Simulation summary

wurtzite AlP, (11-20) face, 3.9 Å film by HSE06@PBE => electron affinity 3.4 eV
rhombohedral RbLi2YCl6 [R-3, #148], (11-20) face, 13.0 Å film by HISS => electron affinity 2.0 eV